First-principles data

Calculations on the (001) surface of Ca4As2S (I-42d) with r2SCAN+rVV10 (remark: may be polar) yield a surface energy of 0.97 J/m². With HSE06 hybrid DFT, we obtain for Hg4BeTe5 (I-4) a calculated band-gap energy of 0.70 eV.